Calculated properties

wurtzite AlN (space group P63mc), Ca on Al's site next to Sc on Al's site, charge +1, spin 1, about Cs symmetry, nucleus: N with 4 Al at 1.86 to 1.91 Å, 2.79 Å from the atom with the most spin, mean of 2 alike | PBEsol on HSE06 geometries | a_iso(¹⁴N): 1.06 MHz | axial part b of the ¹⁴N hyperfine interaction (A∥ = a_iso + 2b): 2.02 MHz | e²Qq/h (¹⁴N): -0.13 MHz | Voronoi atomic spin population ρ: 0.076 electrons
hexagonal gallium mononitride, complex of a Mg substitutional on Ga and a B substitutional on Ga, charge 0, spin 1/2, about C1 symmetry, nucleus: N with 3 Ga at 1.93 to 1.94 Å, with the most spin | PBEsol on HSE06 geometries | a_iso(¹⁴N): 19.5 MHz | axial part b of the ¹⁴N hyperfine interaction (A∥ = a_iso + 2b): 28.1 MHz | e²Qq/h (¹⁴N): 2.78 MHz | Voronoi atomic spin population ρ: 0.619 electrons
boron nitride (BN) (space group F-43m, cubic), complex of a Be substitutional on B and a Be substitutional on B, charge -1, spin 1/2, about C2v symmetry, nucleus: N with 4 B at 1.56 to 1.58 Å, 5.11 Å from the atom with the most spin, mean of 2 alike | PBEsol on HSE06 geometries | a_iso(¹⁴N): 1.30 MHz | axial part b of the ¹⁴N hyperfine interaction (A∥ = a_iso + 2b): 1.27 MHz | e²Qq/h (¹⁴N): 0.08 MHz | Voronoi atomic spin population ρ: 0.019 electrons
disilicon dinitride oxide (Si₂N₂O) (space group Cmc2₁, orthorhombic), Co substitutional on Si, charge 0, spin 5/2, about C1 symmetry, nucleus: N with 2 Si at 1.72 Å and 1 Co at 1.81 Å, 1.81 Å from the atom with the most spin | HSE06 | a_iso(¹⁴N): 8.42 MHz | axial part b of the ¹⁴N hyperfine interaction (A∥ = a_iso + 2b): -2.17 MHz | e²Qq/h (¹⁴N): -0.31 MHz | η_EFG: 0.84 | Voronoi atomic spin population ρ: 0.451 electrons | s-orbital spin population in the atom's PAW sphere: 0.019 electrons
monoclinic hafnium(IV) oxide (space group P2₁/c, monoclinic), complex of an interstitial Li atom and a N substitutional on O, charge -1, spin 1/2, on the O site with 4 Hf at a mean 2.20 Å, about C1 symmetry, nucleus: N with 1 Li at 2.04 Å and 4 Hf at 2.13 to 2.23 Å, part of the defect, 3.95 Å from the atom with the most spin | DD-PBE0 on HSE06 geometries (remark: this charge is never the stable one) | a_iso(¹⁴N): -0.88 MHz | axial part b of the ¹⁴N hyperfine interaction (A∥ = a_iso + 2b): 0.09 MHz | e²Qq/h (¹⁴N): 0.53 MHz | Voronoi atomic spin population ρ: 0.002 electrons
theta-aluminum(III) oxide (space group C2/m, monoclinic), complex of an Al vacancy and a N substitutional on O, charge -2, spin 1, on the Al site with 4 O at a mean 1.77 Å and the O site with 3 Al at a mean 1.83 Å, about Cs symmetry, nucleus: N with 2 Al at 1.93 Å, part of the defect and with the most spin | PBEsol on HSE06 geometries | a_iso(¹⁴N): 24.0 MHz | axial part b of the ¹⁴N hyperfine interaction (A∥ = a_iso + 2b): -19.7 MHz | e²Qq/h (¹⁴N): -5.93 MHz | Voronoi atomic spin population ρ: 1.657 electrons
β-trisilicon tetranitride, complex of a Mg substitutional on Si and an Al substitutional on Si, charge 0, spin 1/2, about C1 symmetry, nucleus: N with 2 Si at 1.65 to 1.66 Å and 1 Mg at 1.91 Å, 3.11 Å from the atom with the most spin | DD-PBE0 on HSE06 geometries | a_iso(¹⁴N): 1.81 MHz | axial part b of the ¹⁴N hyperfine interaction (A∥ = a_iso + 2b): 1.91 MHz | e²Qq/h (¹⁴N): 1.31 MHz | Voronoi atomic spin population ρ: 0.035 electrons